Computed values

rhombohedral bismuth phosphide (space group R3m), P = 0.5 GPa by DFT-PBEsol (remark: doubtful: the gap is so narrow that the bands may be crossed or inverted) -> calculated direct gap Eg,dir 0.221 eV
HfTaSi (space group P-62m) by PET-OMat-S (machine-learned potential) -> volume per atom 17.7 A^3/atom
rhombohedral InAl3PSb3 (space group R3m), cell parameters taken from GaAl3PSb3 by DFT-r2SCAN -> average nearest-neighbour interatomic distance 2.542 Å, mean In-site bond distance (CN = 4) 2.629 Å
tetragonal Na3CrO4 (space group I-42m) by DFT-PBEsol -> volume per atom 13.7 A^3/atom
orthorhombic YCoAlGa (space group Cmc2_1) by DFT-r2SCAN -> volume per atom 17.4 A^3/atom
tetragonal Y5Cu4Ga (space group P4/mmm) by optB88-vdW -> density of states within about 0.2 eV of the Fermi energy 0.629 states/eV per atom
Nb3W6Ta2Mo (space group Immm), at 4.5 GPa by DFT-r2SCAN -> density of states within about 0.4 eV of the Fermi energy 0.555 states/eV per atom
hexagonal VNiSb (space group P6_3/mmc) by rMS-RPBEl -> net magnetic moment μ 0.53 μ_B/atom
cubic Ag12In3Bi (space group Im-3m), uniaxial strain ∥ [001]: -1.2% by DFT-PBEsol -> calculated electronic band gap 0.00 eV
rhombohedral As2SeTe2 (space group R-3m) by DFT (LDA) (remark: without LO-TO splitting) -> highest-frequency Γ mode without LO–TO splitting 219 cm^-1
orthorhombic Ta3HgN (space group Cmcm), cell parameters taken from Ta3ZnN by r2SCAN+SOC -> density of states within about 0.2 eV of the Fermi energy 0.363 states/eV per atom
orthorhombic Mo3VS8 (space group Pmm2) by PBEsol+DMFT -> largest persistent d-electron local moment in the paramagnet 0.261 μ_B, largest unscreened (instantaneous) d-shell local moment 1.788 μ_B, ratio of the quasiparticle effective mass to the band mass 1.200
ZrFeRhTl (space group F-43m) by DFT-PBEsol (remark: without LO-TO splitting) -> highest-frequency Γ mode without LO–TO splitting 201 cm^-1
cubic Pd3In7 (space group Im-3m), uniaxial strain ∥ [001]: +1.2% by DFT-PBEsol (remark: doubtful) -> density of states within about 0.4 eV of the Fermi energy 0.288 states/eV per atom
triclinic Y4Ta2O11 (space group P-1) by DFT-PBEsol (remark: doubtful: the cell isn't fully relaxed) -> harmonic mean of the directional hole effective masses 3.575 m0
cubic vanadium disulfide (space group Pa-3), two-up, two-down spin sequence by sX-LDA -> calculated electronic band gap 2.34 eV